Calculated properties

- Nb3N2 in P6_3/mmc: r2SCAN+rVV10 total magnetic moment per atom 0.0 μ_B/atom
- cubic VN (100)/tetragonal FePd (001) junction: r2SCAN+rVV10 shortest interatomic distance across the interface 1.89 Å, ΔΦ (VN relative to FePd) -0.905 eV
- hexagonal FeSn (0001)/orthorhombic AlGaN2 (010) [wurtzite (10-10)] junction: r2SCAN+rVV10 shortest interatomic distance across the interface 2.16 Å, interface dipole 0.146 eV
- In0.5Al0.0625Ga0.4375As/Al0.75Ga0.25As0.5Sb0.5 heterojunction on InP(001): HSE06 with spin–orbit coupling conduction band offset (Al0.75Ga0.25As0.5Sb0.5 relative to In0.5Al0.0625Ga0.4375As) 0.926 eV, valence band offset (In0.5Al0.0625Ga0.4375As relative to Al0.75Ga0.25As0.5Sb0.5) -0.111 eV, computed bandgap of In0.5Al0.0625Ga0.4375As 0.742 eV, computed bandgap of Al0.75Ga0.25As0.5Sb0.5 1.56 eV
- Ba5Sb3Br in P6_3/mcm: r2SCAN+rVV10 total magnetic moment per atom 0.0 μ_B/atom
- ZnGaTiN3 in Cc: r2SCAN modulus of rigidity (G) 73 GPa, elastic modulus (E) 194 GPa
- PbGe2O6 in P-31m, (11-22)-oriented surface: r2SCAN specific surface energy 1.3 J m-2
- C49-TiSi2 contact to BeTe (110): r2SCAN interfacial energy γ 0.858 J m-2
- P63/mmc V2AlC(0001) on Fd-3m MgAl2O4(111): r2SCAN+rVV10 shortest interatomic distance across the interface 2.06 Å
- amorphous SiO2/HfO2 with a mixed-oxide dipole layer (75% Zr, 25% Mg): r2SCAN (remark: a learned potential made the glass) increase in stack thickness 2.31 Å, excess energy per cation over the crystalline oxide 0.310 eV
- cubic BaF2 (111)/rhombohedral YOF (0001) junction: r2SCAN+rVV10 W_sep 0.528 J m-2, shortest interatomic distance across the interface 2.22 Å, interface dipole -0.637 eV
- HfRu2RhIn2 in P4/mmm: r2SCAN modulus of rigidity (G) 94 GPa, elastic modulus (E) 241 GPa